Task: estimate the DFT (r2SCAN) result for tetragonal P42/nmc Hf0.5Zr0.5O2 with Ga substituting 18.8% of the cation sites and charge-compensating vacancies on 4.69% of the O sites (0 GPa, Hf13Zr13Ga6O61 quasirandom supercell, single configuration) (remark: not checked against measurements; the tetragonal cell is distorted, and is tetragonal only on average).
Answer: smallest pseudocubic lattice constant 5.039 angstrom, intermediate pseudocubic lattice parameter 5.084 angstrom and pseudocubic long-axis length 5.191 angstrom

Q: What does HISS give for an O vacancy with added NH near the interface of amorphous Al2O3 on amorphous InGaZn4O7 (0.2 Å into the amorphous Al2O3 from interface 1) (remark: one site in one model; a nearby site is lower; a lower state of another sort isn't counted; a lower structure may be missing; not checked against measurements)?
A: The E_bind relative to a free NH radical (EF = EV + Eg/2 in amorphous InGaZn4O7, positive if exothermic) is 2.83 eV.

Q: What does DFT (r2SCAN) give for H_i in a-In-Ga-Zn-O (In:Ga:Zn = 2:2:1) (remark: a learned potential made the glass; not checked against measurements; leaves out levels buried in the valence band; some of its traps are shallow in r2SCAN, and may ionise in a larger cell)?
A: The standard deviation over sites of the filled Kohn-Sham defect level (charge -1, as a hydroxyl beside two trapped electrons) is 0.24 eV.

Q: What does r2SCAN ΔSCF give for the (Te_Si + Al_Si) complex in Si (charge +1, atom: Al with 3 Si at 2.39 to 2.40 Å and 1 Te at 2.69 Å, part of the defect) (remark: such values missed their lab check, which had only other elements; one k-point can split like atoms by about 0.3 eV)?
A: The ΔEB(Al 2p) relative to Al_Si (q = -1) is 1.32 eV, the Al 2p BE shift due to initial-state effects, relative to the Al-on-Si defect at q = -1 is 1.25 eV and the Al 2p XPS shift due to final-state effects (referenced to aluminum substituting for silicon in the -1 charge state) is 0.07 eV.

Q: What does transition-state theory on rev-vdW-DF2//r2SCAN+rVV10 give for the reaction H(g) + Cl* → HCl(g) (abstraction by a radical) at a surface Si atom on Cl-terminated Si0.75Ge0.25(001)-(2×1), pseudomorphically strained to Si (−1.0%) (in-plane supercell area 2.36 nm²) (remark: r2SCAN+rVV10 missed its lab check on barriers; one random arrangement of the alloy)?
A: The decadic logarithm of the rate per available site in 1/s, from the gas phase over the barrier, at 1 Torr and 400 °C is 5.4 and the decadic logarithm of the rate per available site in 1/s, from the gas phase over the barrier, at 1 Torr and 600 °C is 5.5.

Task: estimate the ωB97M-V/SMD//B3LYP-D4 with no outer waters result for [Ru(H2O)6]³⁺ + CHN4⁻ ⇌ [Ru(CH2N4)(OH)(H2O)4]²⁺ + H2O in water (ligand, in any protonation state: tetrazolate) (remark: this method missed its lab check; the method's mean absolute error on like measurements is 8.1 log units).
Answer: base-10 logarithm of the binding constant K at 25 °C 18.9 and standard Gibbs free energy of reaction at 25 °C -107.9 kJ mol⁻¹

Task: estimate the HSE06//r2SCAN+rVV10 result for rearranged bare β-Ga2O3(010) after HCl adsorption to a coverage of 2.9 nm⁻² (1.37 nm² slab cell).
Answer: vacuum level offset between the modified and unmodified surfaces (modified minus unmodified), referenced to the bulk-like region of the slab 0.00 eV

Q: What does transition-state theory on rev-vdW-DF2//r2SCAN+rVV10 give for the reaction BuSH → SBu* + H* (by S-H scission, with the H going to the surface's O; BuSH = butanethiol) on (0001) face of ruthenium with atomic oxygen adsorbed in one of every four hcp hollows (2×2 periodicity) (1.01 nm² supercell, gas pressure 10 Pa) (remark: this method missed its lab check on sticking probabilities; the product can fall back, so it assumes a further step that takes 1 s)?
A: The log10 of the site-normalized net reaction rate in s⁻¹ at 150 °C, with competing channels neglected is 4.0, the log10 of the site-normalized net reaction rate in s⁻¹ at 250 °C, with competing channels neglected is 3.4, the log10 of the site-normalized net reaction rate in s⁻¹ at 350 °C, with competing channels neglected is 2.0 and the log10 of the site-normalized net reaction rate in s⁻¹ at 450 °C, with competing channels neglected is 0.0.

Task: estimate the DFT (r2SCAN) result for Ge_Ir at the ISF on the (111) plane in Ir (Fm-3m) (remark: this method missed its lab check).
Answer: change in fault energy per 1% of sites, estimated for a dilute random solid solution -16.8 mJ/m²

Task: estimate the RPBE//rev-vdW-DF2 result for Al(CH3CH(CH2)CH3)(Cp)* → Al(Cp)* + CH3CH(CH2)CH3* on Al/Sc-terminated Al3Sc(111).
Answer: Ea from the adsorbed reactant 0.69 eV

Task: estimate the RPBE//rev-vdW-DF2 result for the Langmuir–Hinshelwood step O* + NH3* → NH2* + OH* over silicon-terminated C49-TiSi2(021) (a < c < b cell).
Answer: activation energy relative to the separately adsorbed reactants 0.27 eV

Task: estimate the LAK ΔSCF on r2SCAN geometries result for the nearest metal to an H on metal at an O vacancy holding one H (charge -1; with two electrons trapped on metals) in amorphous 4:1:1 indium-gallium-zinc oxide (remark: not checked against measurements; a learned potential made the glass; without the cell's charged background, about 0.2 eV higher per unit of positive charge; most sites may ionize in a larger cell; some sites include a lasting rearrangement of the glass; most sites are probably less stable than at charge +1).
Answer: mean In 3d core-level binding-energy shift over 4 In sites (relative to the In mean in the defect-free film) 0.03 eV, minimum In 3d core-level binding-energy shift over 4 In sites (relative to the In mean in the defect-free film) -0.25 eV and In 3d core-level binding energy shift relative to the In average in the defect-free film (maximum over 4 sites where the atom is In) 0.22 eV

Q: What does LC-ωPBE-D3(BJ)/SMD//B3LYP-D4 give for the aqueous Si(OSiH3)2Cl-OSiH3 + OH⁻ reaction (Si–O cleavage, SiO2 cluster model) (extra explicit waters: 3, etchant: 1 M, mechanism: associative) (remark: this method missed its lab check)?
A: The free energy of the pre-reaction complex with respect to the isolated reactants at 25 °C is 45.1 kJ mol⁻¹, the Gibbs free energy of the first transition state (Si-O bond formation and H transfer) relative to the separated reactants at 25 °C is 65.4 kJ mol⁻¹, the Gibbs free energy of the intermediate (adduct) relative to the separated reactants at 25 °C is -4.2 kJ mol⁻¹, the free energy of the second transition state (Si–O bond breaking and hydrogen transfer) with respect to the isolated reactants at 25 °C is 38.6 kJ mol⁻¹ and the Gibbs free energy change from the separated reactants to the product complex at 25 °C is -17.3 kJ mol⁻¹.

Task: estimate the r2SCAN molecular dynamics result for the recoil ejection of SiF from the surface of α-cristobalite SiO2(101) slab bearing 4.9 fluorine atoms per square nanometer (24.24 eV center-of-mass recoil of SiF along the outward normal, with its Si atom 1.45 Å below the highest atom and 3 Si-O bonds to the substrate, cell area 1.63 nm², T = 0 K, one trajectory).
Answer: net rise of the SiF over the first 61 fs 3.54 angstrom, net rise of the SiF over the first 74.42 fs 4.02 angstrom and net rise of the SiF over the first 89.19 fs 4.52 angstrom

Task: estimate the DFT (r2SCAN) result for a freestanding NW (wire axis ∥ [111], D = 1.33 nm) of RhAl (Pm-3m) (modeled as a periodic Al27Rh27 cell of 54 atoms).
Answer: density of states at the Fermi level 0.490 states/(eV atom)

Task: estimate the r2SCAN+rVV10 result for an O atom (bonded to C; the lower in binding energy of 2 such; one of 3 alike) of gaseous pentacarbonyliron (Fe(CO)5) (molecule in vacuo).
Answer: oxygen–carbon bond length 1.14 angstrom